With r2SCAN+U, we obtain for monoclinic ZnCoO3 [C2/c] an electron mass (along c) of 5.5 m_e and an electron mass (along b) of 6.5 m_e.

With r2SCAN meta-GGA, we obtain for orthorhombic Ta2Ru3Ga [Cmmm] a mean interband ε2 from 800 to 2500 nm of 19.

With r2SCAN+U, we obtain for monoclinic Li2CrVO4 [C2/m] a hole mass (along c) of 2.1 m_e, a hole mass (along b) of 2.7 m_e and a hole mass (normal to the bc plane) of 18 m_e.

With r2SCAN meta-GGA, we obtain for monoclinic CaMg9Zn3 [C2/m] an interband ε2 (3 eV) of 5.7 and an interband ε2 (5 eV) of 1.5.

Calculations on Ti10Ge3Sb3 [P-62m] with r2SCAN meta-GGA yield a states at the Fermi level per eV per atom of its element (Ti 3d) of 1.01, a states at the Fermi level per eV per atom of its element (Ge 4s) of 0.007, a states at the Fermi level per eV per atom of its element (Ge 4p) of 0.064, a states at the Fermi level per eV per atom of its element (Sb 5s) of 0.008 and a states at the Fermi level per eV per atom of its element (Sb 5p) of 0.052.

Calculations on monoclinic Na2Al2O(BO3)2 [Cc] with r2SCAN meta-GGA yield an electrons per atom (filled shells, Al 3p) of 0.7, a band centre from the valence band top (filled shells, Al 3p) of -3.40 eV, an electrons per atom (filled shells, B 2p) of 1.1, a band centre from the valence band top (filled shells, B 2p) of -4.16 eV, an electrons per atom (filled shells, O 2p) of 5.1 and a band centre from the valence band top (filled shells, O 2p) of -2.32 eV.

With r2SCAN meta-GGA, we obtain for the 99Ru Mössbauer spectrum of hexagonal Y8Ru [P-62m] an isomer shift against Ru metal (Ru) of 0.15 mm/s, a quadrupole coupling (Ru) of 0.18 mm/s, a field gradient Vzz (Ru) of 2.38 ×10²¹ V/m² and a field gradient's asymmetry (Ru) of 0.28.

With r2SCAN meta-GGA, we obtain for Heusler LaAu2In [Fm-3m] a colour CIELAB (L*) of 83, a colour CIELAB (a*) of 3, a colour CIELAB (b*) of 31 and a colour CIELAB (C*) of 31.

Calculations on RbK3Ag2As2 [Pm] with r2SCAN+rVV10 yield a mean electron mass of 0.41 m_e.

With r2SCAN meta-GGA, we obtain for orthorhombic Sc5HfCu6 [Cmmm] a unscreened plasma energy of free electrons of 4.27 eV, a least unscreened plasma energy over polarisations of 3.80 eV, a lowest plasmon of 13.20 eV, a plasmonic quality −ε1/ε2 at 633 nm of 0.28, a sunlight absorbed by an opaque piece of 42 % and a daylight through a 10 nm film of 49 %.

With r2SCAN meta-GGA, we obtain for cubic BaNi4Sb12 [Im-3] a states at the Fermi level per eV per atom of its element (Ba 5d) of 0.41, a states at the Fermi level per eV per atom of its element (Ni 3d) of 0.89, a states at the Fermi level per eV per atom of its element (Sb 5s) of 0.11 and a states at the Fermi level per eV per atom of its element (Sb 5p) of 0.46.

With r2SCAN meta-GGA, we obtain for YPu5P6 [C2/m] a resistivity times mean free path along worst axis of 84.8 ×10⁻¹⁶ Ω m² and a spin polarisation of current of -62 %.